First-principles data

Compound & Symmetry & System & Functional & Remark & Result \\
\hline
low-density amorphous InGaZnO4 (4.75 g/cm³) & - & In atom (bonded to 6 O; 2.02 Å from the defect) at an O vacancy (charge +2; the missing O was bonded to 1 In and 3 Zn; nearest metals In at 2.0 Å, Zn at 2.0 Å, Zn at 2.3 Å, Zn at 3.1 Å and Zn at 3.2 Å) & r2SCAN & not checked against measurements; a learned potential made the glass; without the cell's charged background, about 0.2 eV higher per unit of positive charge; with the core hole its sign may differ & initial-state In 1s binding-energy shift (relative to its element's mean in the defect-free film) 0.38 eV; initial-state In 1s binding-energy shift (relative to the same atom without the defect) 0.09 eV \\
alpha-alumina & R-3c & Si interstitial, most stable configuration on the diffusion path & PBEsol & depends on the cell's size; a rival form or path lies close; not checked against measurements & relaxation volume (charge +4, Fermi level at the valence band top) 15.5 Å³; relaxation volume (charge +4, Fermi level at the conduction band bottom) 48.2 Å³ \\
Si (silicon) & - & complex formed by a Fe interstitial and a H interstitial, charge 0, spin 3/2, about Cs symmetry, nucleus: Si with 3 Si at 2.36 to 2.42 Å and 1 Fe at 2.44 Å, 2.44 Å from the atom with the most spin & HSE06 & the isotropic part lacks core polarization & principal ²⁹Si hyperfine value (smallest in size) -14.4 MHz; principal ²⁹Si hyperfine value (middle in size) -15.0 MHz; principal ²⁹Si hyperfine value (largest in size) -28.3 MHz \\
TiAl3 (titanium trialuminide) & I4/mmm & Sn diffusion by exchange with a vacancy, at an Al lattice site with a paired Al vacancy, rich limits bounded by the pure elements or by spontaneously forming vacancies, no competing compounds included & PBEsol on r2SCAN geometries & the same calculation in r2SCAN missed its lab check; an upper bound; diffusion in real samples may be far faster & activation energy of diffusion with equilibrium vacancies (Ti-rich) 2.57 eV; activation energy of diffusion with equilibrium vacancies (Al-rich) 3.11 eV \\
NiSi (nickel monosilicide) & Pnma & structure type MnP, b < a < c, shear plane (010), shear direction [001], all other σ_ij = 0 & RPBE & the same calculation in r2SCAN missed its lab check; not well converged with the k-mesh, so an early peak may not be real & ideal shear strength (first peak of the true stress) 8.41 GPa \\
tin-alloyed rutile TiO2 containing 6 Sn in place of Ti per 8 formula units & - & one SQS supercell relaxed to zero stress, Cm symmetry, parent rutile axes, a ≤ b & PBEsol & the same calculation in r2SCAN+rVV10 missed its lab check; functionals disagree on whether it's polar; undoped rutile TiO2 comes out much too soft & soft-mode frequency along a 83 cm-1; soft-mode frequency along b 83 cm-1; soft-mode frequency along c 373 cm-1; soft-mode share of the ionic permittivity along a 0.29; soft-mode share of the ionic permittivity along b 0.29; soft-mode share of the ionic permittivity along c 0.70 \\
clean (0001) surface of ruthenium & - & reaction Ru(tmm)(CO)3 → Ru(tmm)(CO)2* + CO* (Ru(tmm)(CO)3 = tricarbonyl(trimethylenemethane)ruthenium) at a full inhibitor layer of ethanethiol (bound by EtSH → C2H5S* + ½ H2; 6.3 per nm²), less one molecule per cell,, 1.57 nm² supercell & optB88-vdW//r2SCAN+rVV10 & not checked against measurements; a spectator ligand has slipped on or left its metal; the inhibitors move aside, over an unknown barrier & reaction energy (from the separated reactants to the adsorbed products) 0.37 eV \\
bulk InAs (F-43m) in which 3.7% of the indium sites are occupied by zinc (impurity density 6.6×10²⁰ cm⁻³) & - & periodically arranged neutral impurities, cell dimensions from r2SCAN+rVV10 for the undoped crystal, no spin-orbit interaction & TASK on r2SCAN geometries & not checked against measurements & shift of the valence band edge on doping (aligned at the host's cores) 0.063 eV; spectral weight kept by the valence band edge 99 %; share of the valence band edge on Zn 1.6 %; shift of the conduction band edge on doping (aligned at the host's cores) 0.065 eV; spectral weight kept by the conduction band edge 99 %; share of the conduction band edge on Zn 1.4 % \\
O vacancy near the interface in HfO2/SiO2/Si(110) & - & within the amorphous HfO2 layer, at a distance of 3.5 Å from its first boundary with SiO2 (interface 2), site with 3 nearest-neighbor Hf & TASK & one site in one model; one charge is only metastable; the defect moves or rebonds away from this site; a nearby site is lower; a lower state of another sort isn't counted; the same calculation in HSE06 missed its lab check & transition level above valence band of Si (+1/0) 2.10 eV \\
gas-phase EI fragmentation pathway TiCl(NH2)3 + e⁻ → [TiCl(NH2)2]⁺ + NH2 + 2e⁻ & - & - & PBE0-D3(BJ)//ωB97X-D3(BJ) & not checked against measurements & thermochemical threshold energy at 0 K 10.68 eV \\
clean (110) surface of molybdenum & - & MoOF4 adsorbed on a full inhibitor layer of bis(dimethylamino)dimethylsilane (bound by SiMe2(NMe2)2 → SiC6H17N2* + ½ H2; 2.0 per nm²), 1.54 nm² supercell & transition-state theory on rev-vdW-DF2//r2SCAN+rVV10 & not checked against measurements; its electronic state is in doubt; the inhibitors move aside, over an unknown barrier; with estimated vibrations & Arrhenius activation energy of molecular desorption (400 °C) 3.22 eV; log10 of the rate constant of molecular desorption in s⁻¹ (250 °C) -13.9; log10 of the rate constant of molecular desorption in s⁻¹ (400 °C) -6.9; log10 of the rate constant of molecular desorption in s⁻¹ (550 °C) -2.5 \\
near-interface O vacancy with F incorporated in an amorphous Al2O3/bixbyite In2O3(001) stack & - & 2.4 Å inside the bixbyite In2O3 layer, measured from interface 1 & HSE06 & one site in one model; not checked against measurements & binding energy (positive if bound) relative to interstitial F 7.2 Å into the bixbyite In2O3 (Fermi level at the VBM of bixbyite In2O3) 0.23 eV; binding energy (positive if bound) relative to interstitial F 7.2 Å into the bixbyite In2O3 (Fermi level at mid-gap of bixbyite In2O3) 2.83 eV; binding energy (positive if bound) relative to interstitial F 7.2 Å into the bixbyite In2O3 (Fermi level at the CBM of bixbyite In2O3) 3.10 eV \\
the gas-phase reaction Ga(SiCl3)Cl2 → GaCl2 + SiCl3 & - & - & PBE0-D3(BJ) & - & Ga-Si distance to the leaving ligand in the reactant 2.385 Å; total Wiberg-Mayer bond order to the leaving ligand 0.81; relaxed force constant of the bond that breaks 148 N/m; Bader charge on the leaving ligand in the reactant -0.06 e; electronic dissociation energy to unrelaxed fragments 273 kJ/mol \\
a free-standing (111) film of 5 cation layers cut from polar orthorhombic (Pca21) ZrO2 & - & polar axis c, with 1 × (F⁻ added on the positive face and O replaced by F on the negative face) per 46 Å² cell & one-shot HSE06 on r2SCAN+rVV10 orbitals and geometries & not checked against measurements; the k-mesh can miss a band edge & electron affinity (from the bulk band edge, polarization's positive face) 2.68 eV; electron affinity (from the bulk band edge, polarization's negative face) 2.33 eV \\
gaseous Ir(acac)2⁺ & - & triplet, cation of: bis(acetylacetonato)iridium & B2GP-PLYP-D3(BJ)//ωB97X-D3(BJ) & the singlet is spin-contaminated, so the true gap is probably about twice this & electronic energy of the singlet relative to the triplet 0.20 eV \\
wurtzite AlN with Y on 16.7% of the cation sites, with the dopants confined to every second basal plane & - & stress-free, Al40Y8N48 cell & r2SCAN+rVV10 & - & longitudinal sound speed along c at open circuit 9.42 km/s \\